First-principles data

formula; symmetry; functional; bulk modulus B0 [GPa]
Cu26Ba3O16; C222; r²SCAN+U; 79
In2CdGeN4; I-4; r²SCAN+rVV10; 155
Al7ZnSc3Ge; I4/mmm; r2SCAN meta-GGA; 90
Be4O7Se; P1; r2SCAN meta-GGA; 80